DFT results

According to DFT (r2SCAN), an O atom (bonded to 1 In and 2 Ga; 3.59 Å from the defect) at interstitial H (charge -1; as a hydroxyl; nearest metals Ga at 2.3 Å, Ga at 2.8 Å, In at 3.3 Å, In at 3.3 Å and In at 3.6 Å) in amorphous InGaZnO4 (cooled at 270 K/ps) (remark: not checked against measurements; a learned potential made the glass; metals trap two of the electrons, and in HSE06 such forms are almost never as stable as charge +1; without the cell's charged background, about 0.2 eV higher per unit of positive charge; with the core hole its sign may differ) has an initial-state O 1s binding energy relative to the average for oxygen in the defect-free film of 0.39 eV and an initial-state ΔBE(O 1s) vs. the same atom without the defect of -0.02 eV.